According to r2SCAN+rVV10, Li2TlCa4InO8 (P4mm, No. 99) has a net magnetic moment μ of 0.00 Bohr magnetons per atom.
At the HSE06 level, MgZnPBr (Pna21, No. 33) shows a net magnetic moment μ of 0.00 Bohr magnetons per atom.
At the r2SCAN+rVV10 level, NaBa4B3N6 (Im-3m, No. 229) shows a net magnetic moment μ of 0.00 Bohr magnetons per atom.
At the r²SCAN level, Hf10Nb6C15 (Im-3m, No. 229) shows a net magnetic moment μ of 0.00 Bohr magnetons per atom.
According to r²SCAN, ordered CsGa0.5Al0.5TiO4 (P21, No. 4) has a net magnetic moment μ of 0.00 Bohr magnetons per atom.
At the r2SCAN+rVV10 level, zinc iodide (P-3m1, No. 164) shows a net magnetic moment μ of 0.00 Bohr magnetons per atom.
According to GGA-PBEsol, ScTi4N4 (C2/m) has a net magnetic moment μ of 0.00 Bohr magnetons per atom.
At the r²SCAN level, Cu5Sn4 (Pmm2, No. 25) shows a net magnetic moment μ of 0.00 Bohr magnetons per atom.
According to r²SCAN, sodium bismuth sulfide (R-3m, No. 166) has a net magnetic moment μ of 0.00 Bohr magnetons per atom.
At the r2SCAN+U level, K2CuV2O8 (P21212, No. 18) (remark: the magnetic order is undecided) shows a net magnetic moment μ of 0.08 Bohr magnetons per atom.
According to r2SCAN+rVV10, CrSnO4F2 (C2/m) has a net magnetic moment μ of 0.00 Bohr magnetons per atom.
According to r2SCAN+rVV10, Cd4ZnBe3S8 (C2, No. 5) has a net magnetic moment μ of 0.00 Bohr magnetons per atom.
According to r2SCAN+rVV10, MgBi2 (C2/m, No. 12) has a net magnetic moment μ of 0.00 Bohr magnetons per atom.
According to r²SCAN, Sc2FeCo3 (R-3m) has a net magnetic moment μ of 0.84 Bohr magnetons per atom.
According to r²SCAN, RbSc2Hf5N8 (P63/mmc, No. 194) has a net magnetic moment μ of 0.00 Bohr magnetons per atom.
At the r2SCAN+rVV10 level, RbTaNb2O8 (Cmmm) shows a net magnetic moment μ of 0.00 Bohr magnetons per atom.
According to r²SCAN, BiHf7Zr8O32 (Cmm2) has a net magnetic moment μ of 0.00 Bohr magnetons per atom.
At the B3LYP level, Sn12Ge11TeO48 (P-1) shows a net magnetic moment μ of 0.00 Bohr magnetons per atom.
At the r²SCAN level, double perovskite Ba2NiMoO6 shows a net magnetic moment μ of 0.00 Bohr magnetons per atom.
At the r2SCAN+rVV10 level, Zn2GeSe4 (I-4, No. 82) shows a net magnetic moment μ of 0.00 Bohr magnetons per atom.
According to r2SCAN+rVV10, ordered CdTe0.75S0.25 (Pmm2, No. 25) has a net magnetic moment μ of 0.00 Bohr magnetons per atom.
According to r²SCAN, Nb3N2 (I4/mmm, No. 139) has a net magnetic moment μ of 0.00 Bohr magnetons per atom.
According to HSEsol, Ag15Mg8InGe8Se32 (P2, No. 3) has a net magnetic moment μ of 0.00 Bohr magnetons per atom.
According to r²SCAN, Ag2Ge13O24 (P2/m, No. 10) has a net magnetic moment μ of 0.00 Bohr magnetons per atom.
According to r²SCAN, Zr7SiAs6 (R-3, No. 148) has a net magnetic moment μ of 0.00 Bohr magnetons per atom.
According to r²SCAN, Ta3VN4 (P-6m2, No. 187) has a net magnetic moment μ of 0.00 Bohr magnetons per atom.
At the r2SCAN+U level, MnAu2TeO6 (C2, No. 5) shows a net magnetic moment μ of 0.00 Bohr magnetons per atom.
According to r²SCAN, ordered CdSn0.6Ge0.4N2 (I-4, No. 82) has a net magnetic moment μ of 0.00 Bohr magnetons per atom.
According to r²SCAN, ReIrAl3 (I41/amd, No. 141) has a net magnetic moment μ of 0.00 Bohr magnetons per atom.
At the r²SCAN level, Hg2GeTe3Se (P-4, No. 81) shows a net magnetic moment μ of 0.00 Bohr magnetons per atom.
According to r2SCAN+rVV10, Pt2Ga2Al (P-3m1, No. 164) has a net magnetic moment μ of 0.00 Bohr magnetons per atom.
At the r2SCAN+rVV10 level, Ni6SiTe2 (I4mm, No. 107) (remark: the magnetic order is undecided) shows a net magnetic moment μ of 0.03 Bohr magnetons per atom.